{"formula": "the aqueous cleavage of the Si-Si bond of SiH3-SiH3 (a cluster model of silicon) by HF2⁻", "case": "2 further explicit waters, etchant at 1 mol/L, associative path", "xc": "r²SCAN-D4/SMD//B3LYP-D4", "remark": "this method missed its lab check; the change with temperature is unreliable", "decadic logarithm of the Eyring–Polanyi rate per bond in s⁻¹ at 80 °C with etchant at 1 mol dm⁻³": -2.6}
{"formula": "Hf-O bond breaking by HF2⁻(aq) in HfO2 modeled as a Hf(OH)3-OHf(OH)3 cluster", "case": "no further explicit waters, etchant at 1 mol/L, a path on which the metal first binds the new group", "xc": "PBE0-D3(BJ)/SMD//B3LYP-D4", "remark": "this method missed its lab check; a lower path may exist; the metal has fewer neighbors than in many solids, so may react far more easily than its film; the metal may hold too few waters; with so few waters the barrier may be far off; ωB97M-V's barriers on metals are below measured ones; forms with a further bridge, which can be much lower, were left out", "decadic logarithm of the Eyring–Polanyi rate per bond in s⁻¹ at 25 °C with etchant at 1 mol dm⁻³": 2.9}
{"formula": "Ta–N hydrolysis step in wet etching of surface-oxidized tantalum nitride by aqueous acid (H3O⁺ on the TaO(OH)2-NHTaO(OH)2 cluster)", "case": "3 further explicit waters, etchant at 1 mol/L, hydrolysis", "xc": "PBE0-D3(BJ)/SMD//B3LYP-D4", "remark": "this method missed its lab check; the change with temperature is unreliable; the metal has fewer neighbors than in many solids, so may react far more easily than its film; the metal may hold too few waters; ωB97M-V's barriers on metals are below measured ones; forms with a further bridge, which can be much lower, were left out", "decadic logarithm of the Eyring–Polanyi rate per bond in s⁻¹ at 80 °C with etchant at 1 mol dm⁻³": 6.1, "decadic logarithm of the Eyring–Polanyi rate per bond in s⁻¹ at 160 °C with etchant at 1 mol dm⁻³": 7.2}
{"formula": "oxidative attack of HO2⁻ on the Si–Si bond of the SiH2(OH)–SiF3 cluster model of Si in water", "case": "3 further explicit waters, etchant at 1 mol/L, multistep oxidation", "xc": "r²SCAN-D4/SMD//B3LYP-D4", "remark": "this method missed its lab check; the change with temperature is unreliable; counts from a minimum that may not be reached", "decadic logarithm of the Eyring–Polanyi rate per bond in s⁻¹ at 80 °C with etchant at 1 mol dm⁻³": 6.2}
{"formula": "reaction of H3O⁺(aq) with the SiGe model cluster GeH(SiH3)(OH)-SiH3 that hydrolyzes the Ge–Si bond", "case": "3 further explicit waters, etchant at 1 mol/L, direct path with no adduct", "xc": "PBE0-D3(BJ)/SMD//B3LYP-D4", "remark": "this method missed its lab check; the change with temperature is unreliable; a structure keeps a stray imaginary mode; probably too high, as the hydronium must stay beside the bond; ωB97M-V's barriers for Ge and SiGe are far above those from measured etch rates", "decadic logarithm of the Eyring–Polanyi rate per bond in s⁻¹ at 80 °C with etchant at 1 mol dm⁻³": -15.2, "decadic logarithm of the Eyring–Polanyi rate per bond in s⁻¹ at 160 °C with etchant at 1 mol dm⁻³": -11.7}
{"formula": "reaction of H3O⁺(aq) with the SiO2 model cluster Si(OH)F2-OSiH3 that hydrolyzes the Si–O bond", "case": "no further explicit waters, etchant at 1 mol/L, associative path", "xc": "r²SCAN-D4/SMD//B3LYP-D4", "remark": "this method missed its lab check; the change with temperature is unreliable; with so few waters the barrier may be far off", "decadic logarithm of the Eyring–Polanyi rate per bond in s⁻¹ at 80 °C with etchant at 1 mol dm⁻³": -2.5, "decadic logarithm of the Eyring–Polanyi rate per bond in s⁻¹ at 160 °C with etchant at 1 mol dm⁻³": -0.8}
{"formula": "cleavage of the Ge–Si bond by HF in water for the Ge(OH)F2-SiH3 cluster model of SiGe", "case": "3 further explicit waters, etchant at 1 mol/L, associative path", "xc": "LC-ωPBE-D3(BJ)/SMD//B3LYP-D4", "remark": "this method missed its lab check; the change with temperature is unreliable; ωB97M-V's barriers for Ge and SiGe are far above those from measured etch rates", "decadic logarithm of the Eyring–Polanyi rate per bond in s⁻¹ at 80 °C with etchant at 1 mol dm⁻³": -17.4}
{"formula": "aqueous cleavage of the Si-O bond of Si(OH)3-OSi(CH3)3 (a cluster model of a silylated oxide or low-k film) by HF with H3O⁺", "case": "3 further explicit waters, etchant at 1 mol/L, its parts already together, associative path", "xc": "r²SCAN-D4/SMD//B3LYP-D4", "remark": "this method missed its lab check; the change with temperature is unreliable", "log₁₀(k_TST/s⁻¹) per bond (80 °C, [preassociated etchant] = 1 M)": 2.0}